Calculated properties

r²SCAN run on PtLaSi2 (#63) finished: phonon-limited resistivity at 300 K along the best direction = 15.88 μΩ cm, ratio of the highest to the lowest resistivity by direction = 2.18, phonon-limited resistivity at 77 K by Ziman's formula in r2SCAN = 2.59 μΩ cm, rise of the phonon-limited resistivity with temperature at 300 K in r2SCAN = 0.380 % per K, Drude lifetime of the electrons at 300 K in r2SCAN = 12.1 fs, plasma energy in r2SCAN = 4.56 eV
r²SCAN run on PdLa5Se4 (#139) finished: phonon-limited resistivity at 300 K along the best direction = 46.21 μΩ cm
GGA-PBEsol run on Rb5O (#127) finished: phonon-limited resistivity at 300 K along the best direction = 9.47 μΩ cm, ratio of the highest to the lowest resistivity by direction = 3.23, phonon-limited resistivity at 77 K by Ziman's formula = 3.94 μΩ cm, rise of the phonon-limited resistivity with temperature at 300 K = 0.343 % per K, Drude lifetime of the electrons at 300 K = 43.0 fs, plasma energy in PBEsol = 2.55 eV
r²SCAN run on TiBeSi (P63/mmc), spin-orbit: if heavy finished: phonon-limited resistivity at 300 K along the best direction = 10.64 μΩ cm, ratio of the highest to the lowest resistivity by direction = 1.42, phonon-limited resistivity at 77 K by Ziman's formula in r2SCAN, with any correction for spin-orbit coupling = 0.98 μΩ cm, rise of the phonon-limited resistivity with temperature at 300 K in r2SCAN, with any correction for spin-orbit coupling = 0.436 % per K, Drude lifetime of the electrons at 300 K in r2SCAN, with any correction for spin-orbit coupling = 32.5 fs, plasma energy in r2SCAN, with any correction for spin-orbit coupling = 3.37 eV
GGA-PBEsol run on Y3C12Se2 (#164) finished: phonon-limited resistivity at 300 K along the best direction = 35.02 μΩ cm, ratio of the highest to the lowest resistivity by direction = 2.45, phonon-limited resistivity at 77 K by Ziman's formula = 8.26 μΩ cm, rise of the phonon-limited resistivity with temperature at 300 K = 0.381 % per K, Drude lifetime of the electrons at 300 K = 10.3 fs, plasma energy in PBEsol = 3.30 eV
r²SCAN run on Ti4Ag9C3 (R-3m), spin-orbit: if heavy finished: phonon-limited resistivity at 300 K along the best direction = 6.89 μΩ cm, ratio of the highest to the lowest resistivity by direction = 4.07, phonon-limited resistivity at 77 K by Ziman's formula in r2SCAN, with any correction for spin-orbit coupling = 1.37 μΩ cm, rise of the phonon-limited resistivity with temperature at 300 K in r2SCAN, with any correction for spin-orbit coupling = 0.399 % per K, Drude lifetime of the electrons at 300 K in r2SCAN, with any correction for spin-orbit coupling = 23.9 fs, plasma energy in r2SCAN, with any correction for spin-orbit coupling = 4.72 eV
GGA-PBEsol run on tau-Co23B6 finished: phonon-limited resistivity at 300 K along the best direction = 25.00 μΩ cm, mean spin polarisation of a current that phonons alone scatter = 79 %, size of the mean spin polarisation of a current that phonons alone scatter = 79 %, largest spin polarisation along any direction of a current that phonons alone scatter = 79 %
r²SCAN run on GaHf2C (#194) finished: phonon-limited resistivity at 300 K along the best direction = 14.07 μΩ cm, ratio of the highest to the lowest resistivity by direction = 5.25, phonon-limited resistivity at 77 K by Ziman's formula in r2SCAN = 3.36 μΩ cm, rise of the phonon-limited resistivity with temperature at 300 K in r2SCAN = 0.371 % per K, Drude lifetime of the electrons at 300 K in r2SCAN = 13.9 fs, plasma energy in r2SCAN = 4.27 eV
GGA-PBEsol run on AlCo3Fe2 (#123) finished: phonon-limited resistivity at 300 K along the best direction = 5.05 μΩ cm, mean spin polarisation of a current that phonons alone scatter = 89 %, size of the mean spin polarisation of a current that phonons alone scatter = 89 %, largest spin polarisation along any direction of a current that phonons alone scatter = 95 %
r²SCAN run on Ca4LaN3 (R-3m), spin-orbit: if heavy finished: phonon-limited resistivity at 300 K along the best direction = 9.68 μΩ cm, ratio of the highest to the lowest resistivity by direction = 60.65, phonon-limited resistivity at 77 K by Ziman's formula in r2SCAN, with any correction for spin-orbit coupling = 1.30 μΩ cm, rise of the phonon-limited resistivity with temperature at 300 K in r2SCAN, with any correction for spin-orbit coupling = 0.405 % per K, Drude lifetime of the electrons at 300 K in r2SCAN, with any correction for spin-orbit coupling = 56.4 fs, plasma energy in r2SCAN, with any correction for spin-orbit coupling = 2.46 eV
r²SCAN run on TaDyB4 (#191) finished: phonon-limited resistivity at 300 K along the best direction = 6.70 μΩ cm, ratio of the highest to the lowest resistivity by direction = 1.89, phonon-limited resistivity at 77 K by Ziman's formula in r2SCAN = 0.70 μΩ cm, rise of the phonon-limited resistivity with temperature at 300 K in r2SCAN = 0.493 % per K, Drude lifetime of the electrons at 300 K in r2SCAN = 28.2 fs, plasma energy in r2SCAN = 4.67 eV
GGA-PBEsol run on NaCaNi2H6 (Fm-3m) finished: phonon-limited resistivity at 300 K along the best direction = 2.05 μΩ cm, ratio of the highest to the lowest resistivity by direction = 1.00, phonon-limited resistivity at 77 K by Ziman's formula = 0.10 μΩ cm, rise of the phonon-limited resistivity with temperature at 300 K = 0.842 % per K, Drude lifetime of the electrons at 300 K = 82.4 fs, plasma energy in PBEsol = 5.39 eV
GGA-PBEsol run on Al4Co8Fe3Ti (#221) finished: phonon-limited resistivity at 300 K along the best direction = 15.54 μΩ cm
GGA-PBEsol run on CuNiFeGd (#160) finished: phonon-limited resistivity at 300 K along the best direction = 71.98 μΩ cm, mean spin polarisation of a current that phonons alone scatter = -74 %, size of the mean spin polarisation of a current that phonons alone scatter = 74 %, largest spin polarisation along any direction of a current that phonons alone scatter = 74 %
r²SCAN run on BePtSc (#63) finished: phonon-limited resistivity at 300 K along the best direction = 13.51 μΩ cm
GGA-PBEsol run on MoN (P63/mmc) finished: phonon-limited resistivity at 300 K along the best direction = 11.42 μΩ cm, ratio of the highest to the lowest resistivity by direction = 3.90, phonon-limited resistivity at 77 K by Ziman's formula = 1.38 μΩ cm, rise of the phonon-limited resistivity with temperature at 300 K = 0.426 % per K, Drude lifetime of the electrons at 300 K = 6.9 fs, plasma energy in PBEsol = 6.82 eV
GGA-PBEsol run on Pd3Fe (#59) finished: phonon-limited resistivity at 300 K along the best direction = 4.52 μΩ cm, mean spin polarisation of a current that phonons alone scatter = 91 %, size of the mean spin polarisation of a current that phonons alone scatter = 91 %, largest spin polarisation along any direction of a current that phonons alone scatter = 92 %
r²SCAN run on Al4CuLi (#139) finished: phonon-limited resistivity at 300 K along the best direction = 7.22 μΩ cm, ratio of the highest to the lowest resistivity by direction = 1.71, phonon-limited resistivity at 77 K by Ziman's formula in r2SCAN = 0.92 μΩ cm, rise of the phonon-limited resistivity with temperature at 300 K in r2SCAN = 0.392 % per K, Drude lifetime of the electrons at 300 K in r2SCAN = 11.5 fs, plasma energy in r2SCAN = 7.13 eV
GGA-PBEsol run on SnIr3Fe2 (#65) finished: phonon-limited resistivity at 300 K along the best direction = 30.60 μΩ cm, size of the mean spin polarisation of a current that phonons alone scatter = 0.00 %, largest spin polarisation along any direction of a current that phonons alone scatter = 0.00 %
r²SCAN run on Ni3ZnGa2 (P6/mmm), spin-orbit: if heavy finished: phonon-limited resistivity at 300 K along the best direction = 4.37 μΩ cm, ratio of the highest to the lowest resistivity by direction = 4.89, phonon-limited resistivity at 77 K by Ziman's formula in r2SCAN, with any correction for spin-orbit coupling = 1.46 μΩ cm, rise of the phonon-limited resistivity with temperature at 300 K in r2SCAN, with any correction for spin-orbit coupling = 0.362 % per K, Drude lifetime of the electrons at 300 K in r2SCAN, with any correction for spin-orbit coupling = 18.4 fs, plasma energy in r2SCAN, with any correction for spin-orbit coupling = 5.35 eV
r²SCAN run on VTi5C4 (#12) finished: phonon-limited resistivity at 300 K along the best direction = 57.97 μΩ cm
GGA-PBEsol run on Zn9Cu6Mg2Ca2 (#166) finished: phonon-limited resistivity at 300 K along the best direction = 11.84 μΩ cm, ratio of the highest to the lowest resistivity by direction = 1.09, phonon-limited resistivity at 77 K by Ziman's formula = 2.15 μΩ cm, rise of the phonon-limited resistivity with temperature at 300 K = 0.356 % per K, Drude lifetime of the electrons at 300 K = 14.6 fs, plasma energy in PBEsol = 5.17 eV
GGA-PBEsol run on LiCuCr4Te8 (F-43m) finished: phonon-limited resistivity at 300 K along the best direction = 75.06 μΩ cm, mean spin polarisation of a current that phonons alone scatter = -77 %, size of the mean spin polarisation of a current that phonons alone scatter = 77 %, largest spin polarisation along any direction of a current that phonons alone scatter = 77 %
r²SCAN run on LuAg4 (I4/m) finished: phonon-limited resistivity at 300 K along the best direction = 8.26 μΩ cm, ratio of the highest to the lowest resistivity by direction = 1.11, phonon-limited resistivity at 77 K by Ziman's formula in r2SCAN = 1.79 μΩ cm, rise of the phonon-limited resistivity with temperature at 300 K in r2SCAN = 0.346 % per K, Drude lifetime of the electrons at 300 K in r2SCAN = 21.9 fs, plasma energy in r2SCAN = 5.02 eV
GGA-PBEsol run on CuCo3 (#221) finished: phonon-limited resistivity at 300 K along the best direction = 3.24 μΩ cm, mean spin polarisation of a current that phonons alone scatter = 87 %, size of the mean spin polarisation of a current that phonons alone scatter = 87 %, largest spin polarisation along any direction of a current that phonons alone scatter = 87 %
GGA-PBEsol run on BeScSi (#187) finished: phonon-limited resistivity at 300 K along the best direction = 11.23 μΩ cm, ratio of the highest to the lowest resistivity by direction = 1.47, phonon-limited resistivity at 77 K by Ziman's formula = 0.82 μΩ cm, rise of the phonon-limited resistivity with temperature at 300 K = 0.430 % per K, Drude lifetime of the electrons at 300 K = 16.7 fs, plasma energy in PBEsol = 4.83 eV
r²SCAN run on CaLaGa4 (P6/mmm), spin-orbit: if heavy finished: phonon-limited resistivity at 300 K along the best direction = 41.47 μΩ cm, ratio of the highest to the lowest resistivity by direction = 2.49, phonon-limited resistivity at 77 K by Ziman's formula in r2SCAN, with any correction for spin-orbit coupling = 10.18 μΩ cm, rise of the phonon-limited resistivity with temperature at 300 K in r2SCAN, with any correction for spin-orbit coupling = 0.348 % per K, Drude lifetime of the electrons at 300 K in r2SCAN, with any correction for spin-orbit coupling = 10.0 fs, plasma energy in r2SCAN, with any correction for spin-orbit coupling = 3.08 eV
GGA-PBEsol run on Dy2IrAg (Fm-3m) finished: phonon-limited resistivity at 300 K along the best direction = 15.28 μΩ cm, ratio of the highest to the lowest resistivity by direction = 1.00, phonon-limited resistivity at 77 K by Ziman's formula = 3.29 μΩ cm, rise of the phonon-limited resistivity with temperature at 300 K = 0.342 % per K, Drude lifetime of the electrons at 300 K = 12.5 fs, plasma energy in PBEsol = 5.07 eV
GGA-PBEsol run on Fe2CoNi3Pt3 (C2) finished: phonon-limited resistivity at 300 K along the best direction = 4.12 μΩ cm, mean spin polarisation of a current that phonons alone scatter = 96 %, size of the mean spin polarisation of a current that phonons alone scatter = 96 %, largest spin polarisation along any direction of a current that phonons alone scatter = 97 %
r²SCAN run on ZrMgH4 (#123) finished: phonon-limited resistivity at 300 K along the best direction = 18.30 μΩ cm
GGA-PBEsol run on 1T-chromium ditelluride finished: phonon-limited resistivity at 300 K along the best direction = 33.55 μΩ cm, mean spin polarisation of a current that phonons alone scatter = -60 %, size of the mean spin polarisation of a current that phonons alone scatter = 60 %, largest spin polarisation along any direction of a current that phonons alone scatter = 62 %
r²SCAN run on Al2Zn2CaGe2 (#164) finished: phonon-limited resistivity at 300 K along the best direction = 24.96 μΩ cm